DFT results

| crystal | symmetry | case | functional | remark | surface energy [J/m²] |
|---|---|---|---|---|---|
| Pd3 W1 (100) | Pmmn | 6.8 Å thick | r2SCAN+SOC | doubtful: it includes the strain energy of another functional's geometry | 2.03 |
| F4 Ir1 (010) | Fdd2 | 14.3 Å thick | HSE06 hybrid DFT | - | 0.67 |